{"compound": "hydroxylated monoclinic ZrO2(-111), with 4.5 bridging OH per nm²", "system": "reaction O-H* + Ru(dmbd)(CO)3 → O-Ru(CO)3(dmbd·H)* (Ru(dmbd)(CO)3 = tricarbonyl(2,3-dimethylbutadiene)ruthenium), 1.33 nm² cell, gas at 10 Pa", "method": "transition-state theory on optB88-vdW//r2SCAN+rVV10", "remark": "r2SCAN+rVV10 missed its lab check on sticking probabilities; a higher saddle may lie on the way; a lower path may exist; the product can fall back, so it assumes a further step that takes 1 s; with estimated vibrations", "log10 of the net rate per site in s⁻¹ at 150 °C, ignoring competing reactions": -10.0, "log10 of the net rate per site in s⁻¹ at 250 °C, ignoring competing reactions": -10.9, "log10 of the net rate per site in s⁻¹ at 350 °C, ignoring competing reactions": -11.8, "log10 of the net rate per site in s⁻¹ at 450 °C, ignoring competing reactions": -12.4}
{"compound": "amorphous HfO2 surface bearing 6.7 OH groups per nm²", "system": "reaction TiCl4 → TiCl3* + Cl*, supercell area 1.19 nm², p_gas = 10 Pa", "method": "transition-state theory on HSE06-D3(BJ)//r2SCAN+rVV10", "remark": "r2SCAN+rVV10 missed its lab check on sticking probabilities; a lower path may exist; a proton moves first, over the path's highest saddle; includes a surface proton's move; one patch of a glass that a learned potential made; other bonds change too; the adsorbed molecule has a nearly broken bond; the product can fall back, so it assumes a further step that takes 1 s", "log10 of the net rate per site in s⁻¹ at 150 °C, ignoring competing reactions": -4.6, "log10 of the net rate per site in s⁻¹ at 250 °C, ignoring competing reactions": -3.7, "log10 of the net rate per site in s⁻¹ at 350 °C, ignoring competing reactions": -3.1, "log10 of the net rate per site in s⁻¹ at 450 °C, ignoring competing reactions": -2.7}
{"compound": "β-Si3N4(0001) with 6.0 OH/nm² and 6.0 NH/nm²", "system": "reaction O-[C4H12NSi]* + MoO2Cl2 → O-MoOCl2(O[C4H12NSi])* at a full inhibitor layer of bis(dimethylamino)dimethylsilane (bound by SiMe2(NMe2)2 + H* → SiC4H12N* + C2H7N; 2.0 per nm²), less one molecule per cell,, supercell area 1.50 nm², p_gas = 10 Pa", "method": "transition-state theory on r2SCAN+rVV10", "remark": "not checked against measurements; the product can fall back, so it assumes a further step that takes 1 s; the slab has a lower form; with estimated vibrations", "log10 of the net rate per site in s⁻¹ at 250 °C, ignoring competing reactions": -13.5, "log10 of the net rate per site in s⁻¹ at 400 °C, ignoring competing reactions": -10.5, "log10 of the net rate per site in s⁻¹ at 550 °C, ignoring competing reactions": -10.0}
{"compound": "Si(100)-(2×1) with H-Si-Si-H surface dimers (one H per dimer atom)", "system": "reaction Si-H* + butanal → Si-(butanal·H)*, supercell area 1.18 nm², p_gas = 10 Pa", "method": "transition-state theory on HSE06-D3(BJ)//r2SCAN+rVV10", "remark": "r2SCAN+rVV10 missed its lab check on sticking probabilities", "log10 of the net rate per site in s⁻¹ at 150 °C, ignoring competing reactions": -10.5, "log10 of the net rate per site in s⁻¹ at 250 °C, ignoring competing reactions": -8.6, "log10 of the net rate per site in s⁻¹ at 350 °C, ignoring competing reactions": -7.2, "log10 of the net rate per site in s⁻¹ at 450 °C, ignoring competing reactions": -6.3}